| Compound | Space group | Case | Theory | Remark | Result |
|---|---|---|---|---|---|
| fluorite CoSi$_2$ Σ9 (221)[1$\bar{1}$0] symmetric tilt grain boundary with W replacing Si | - | segregant areal density 0.79 nm^-2 | r2SCAN | - | minimum W–Si separation 2.45 angstrom; minimum W–Co separation 2.64 angstrom; net Bader charge of the W solute atom 0.48 e; GB expansion along the plane normal, referenced to the clean GB -0.04 angstrom |
| amorphous oxide with a metal composition of In:Ga:Zn = 2:3:1 | - | O atom (bonded to 2 In and 1 Ga at 1.81 to 2.14 Å), pristine structure from quench run 3 | LAK on r2SCAN geometries | such values missed their lab check; a learned potential made the glass | ¹⁷O NMR quadrupolar coupling parameter C_Q 4.59 MHz |
| solid Mg2(C8H11N2)2(tBu)2 (C8H11N2 has SMILES CC(C)N=Cc1ccc[n-]1) | - | molecular crystal, space group P$\bar{1}$, Z = 1 in the primitive cell | r2SCAN+rVV10//rev-vdW-DF2 | the same calculation in rev-vdW-DF2 missed its lab check on differences between like compounds; melting and decomposition are ignored | decimal logarithm of the saturated vapour pressure in Pa at 25 °C -8.0; decimal logarithm of the saturated vapour pressure in Pa at 125 °C -1.5; decimal logarithm of the saturated vapour pressure in Pa at 175 °C 0.7; decimal logarithm of the saturated vapour pressure in Pa at 225 °C 2.5; solid–vapour equilibrium temperature at 1 Torr 487 K |
| tungsten disilicide | I4/mmm | He interstitial ($\mathrm{He_{i}}$), preferred site, He with 4 neighboring Si, referenced to gas-phase He | r2SCAN | not checked against measurements | E$_{sol}$ (no ZPE) 5.84 eV; E$_{sol}$ (with ZPE) 5.99 eV |
| amorphous In-Zn oxide (In:Zn = 1:2) | - | O atom (neighbours Zn at 1.92 Å (which has 4 O), Zn at 1.98 Å (4 O), Zn at 1.98 Å (4 O), Zn at 1.99 Å (4 O)), defect-free, quenched sample 7, rearranged to a lower form, 1 eV broadening, energy scale calibrated to ZnO's measured peak | r2SCAN with a full core hole | not checked against measurements; a learned potential made the glass | O K-edge absorption intensity at the top of peak 1 of 3 (as a cross section) 1.36 Mb; σ$_{abs}$ at O K-edge peak 2 of 3 0.57 Mb; O K-edge absorption cross section at the 3rd of 3 peaks 0.47 Mb |
| Br_S-doped wurtzite CdS (P63mc, 1.39% of S sites, 2.8×10²⁰ cm⁻³) | - | neutral dopants in a periodic supercell, lattice constants fixed at the undoped r2SCAN+rVV10 values, without SOC | LAK on r2SCAN geometries | not checked against measurements | rms electron–impurity matrix element times supercell volume at momentum transfer 0.31 Å⁻¹, 0.46 eV from the band edge 150 eV Å³ |
| CH$_2$NC(a) → CH$_2$(a) + CN(a) at the Si-terminated Mo$_5$Si$_3$(110) surface | - | - | r2SCAN+rVV10//rev-vdW-DF2 | the same calculation in rev-vdW-DF2 missed its lab check | activation energy (E$_a$) relative to the adsorbed reactant state 1.13 eV |
| wurtzite ZnS with Mg on 50% of the cation sites | - | stress-free, one quasi-random Zn24Mg24S48 cell, uniform polarization reversal through the layered hexagonal structure | LDA | the same calculation in r2SCAN+rVV10 missed its lab check; real films switch at far lower fields | theoretical intrinsic coercivity from the steepest slope of the polarization-reversal path, forward 24.8 MV/cm; intrinsic coercive field for backward switching, from the steepest slope of the energy path 24.7 MV/cm |
| alpha-cristobalite SiO$_2$ (101) surface carrying 4.9 × 10¹⁴ single silanols/cm² | - | band of the O-H stretch of hydrogen-bonded OH bonded to Hf and Si (one mode per cell) at the reacting site before the step O-HfCl3* + glycol → O-HfCl2(OCH2CH2OH)* + HCl (earlier: HfCl4 binds at O-H and loses Cl as HCl), A$_{cell}$ = 1.6 nm² | r2SCAN+rVV10 | - | average length of the bonds undergoing the stretching vibration 0.978 angstrom; Cartesian interatomic force constant along the bond 42.9 eV/Å²; d(H···O) 2.15 angstrom |
| amorphous oxide with a metal composition of In:Ga:Zn = 3:2:1 | - | O atom (neighbours Ga at 2.01 Å (which has 5 O), In at 2.12 Å (5 O), In at 2.12 Å (5 O), Zn at 2.15 Å (5 O)), defect-free quenched configuration #1, spectral broadening 1 eV, measured ZnO peak used as the energy calibration standard | LAK with a full core hole on r2SCAN geometries | not checked against measurements; a learned potential made the glass | O K-edge absorption intensity at the top of peak 1 of 3 (as a cross section) 1.08 Mb; σ$_{abs}$ at O K-edge peak 2 of 3 0.72 Mb; O K-edge absorption cross section at the 3rd of 3 peaks 0.66 Mb |
| first intermediate in the aqueous cleavage of the Si-Si bond of SiH2-Si on an edge of a ten-atom cage cut from silicon and capped with H, as on a (100) face (a cluster model of silicon) by HF2⁻ with NH4⁺ | - | 3 further explicit waters, etchant at 1 mol/L, its parts already together, associative path; at this point: adduct | ωB97M-V/SMD//B3LYP-D4 | - | Si-Si WBO (bond to leaving group) 0.76; IAO net charge q(Si) of the central atom 0.57 e; net atomic charge of the leaving Si from IAO population analysis -0.12 e; WBI of the newly formed Si–F bond 0.30 |
| H$_3$O⁺-assisted cleavage of the Ti–O bond by HF in water for the Ti(OH)$_2$F-OTi(OH)$_3$ cluster model of TiO$_2$ | - | reactants plus 3 explicit H2O, preformed etchant complex conc. 1 M, incoming group attaches to the metal first | ωB97M-V/SMD//B3LYP-D4 | this method missed its lab check; the metal has fewer neighbors than in many solids, so may react far more easily than its film; the metal may hold too few waters; ωB97M-V's barriers on metals are below measured ones; forms with a further bridge, which can be much lower, were left out | in vacuo electronic energy contribution to the free energy of activation at 25 °C 95.9 kJ mol⁻¹; continuum solvation contribution to ΔG‡ at 25 °C -53.5 kJ mol⁻¹; zero-point energy contribution to the Gibbs free energy of activation at 25 °C 8.8 kJ mol⁻¹; thermal enthalpy contribution to the Gibbs free energy of activation at 25 °C -3.7 kJ mol⁻¹; −TΔS contribution to ΔG‡ at 25 °C 6.6 kJ mol⁻¹ |
| an O vacancy with added H near the interface of amorphous HfO2 on amorphous InGa3Zn2O8 | - | 2.0 Å into the amorphous HfO2 from interface 1 | r2SCAN | one site in one model; includes a wider rearrangement of the stack; a lower structure may be missing; the passivant doesn't stay bonded at the defect; its depth differs with its charge; not checked against measurements | E$_{bind}$ (> 0 if bound) relative to interstitial H 3.8 Å into amorphous HfO$_2$, E$_F$ at VBM (a-InGa$_3$Zn$_2$O$_8$) -0.29 eV; hydrogen binding energy with respect to interstitial H 3.8 Å into amorphous HfO$_2$ (positive = bound), Fermi level in the middle of the amorphous InGa$_3$Zn$_2$O$_8$ band gap -0.29 eV; H binding energy relative to interstitial H 3.8 Å into a-HfO$_2$, positive if bound, E$_F$ at the CBM of a-InGa$_3$Zn$_2$O$_8$ -0.29 eV |
| 4H-silicon carbide | - | Pt interstitial ($\mathrm{Pt_{i}}$), spin-1/2 defect in the -1 charge state, near-C1 symmetry, 4H host | PBEsol on HSE06 geometries | - | sum of C atomic spin populations 0.41 electrons; sum of Pt atomic spin populations 0.01 electrons; sum of Si atomic spin populations 0.59 electrons |
| vacuum-separated Hf$_{0.5}$Zr$_{0.5}$O$_2$ (001) slab containing 4 cation planes and constructed from the non-centrosymmetric orthorhombic structure (space group Pca2_1) | - | polar c axis, alternating Hf/Zr planes, (1×2) surface cell, 1 O²⁻ added to the positive face and as many removed from the negative face per 53 Å² | PBEsol on r2SCAN+rVV10 geometries | not checked against measurements; it may have no barrier to the lower form; rough, as the bare film leaves this phase; only metastable | total-energy difference from the pristine slab per charge pair introduced at the surfaces (negative = stabilizing) 2.383 eV |
| amorphous HfO2 between TaN(001) electrodes with 4.8 more O per nm² | - | Ta atom (bonded to 1 H at 1.88 Å, 1 O at 2.06 Å and 5 N at 2.11 to 2.40 Å; bonded to the added H; 0.4 Å outside the electrode's outer plane) at H on O's site (1.9 Å into the amorphous HfO2 from the electrode's outer plane) in a stack | PBEsol ΔSCF on r2SCAN geometries | atoms' shifts narrowly missed their lab check; one small model of the interface; the stack has a lower, rebuilt form; includes a wider rearrangement of the stack; atoms move off their sites | Ta 4f BE shift vs. TaF$_5$(g) (solid from E$_F$, gas from E$_{vac}$) -10.85 eV; Ta 4f XPS chemical shift from the mean line of the electrode interior in the defect-free stack 0.54 eV; tantalum 4f chemical shift excluding final-state screening, referred to the average photoemission line inside the electrode when the defect is not present 0.52 eV; final-state (FS) part of the tantalum 4f photoemission shift from the average line inside the electrode before the defect is introduced 0.02 eV |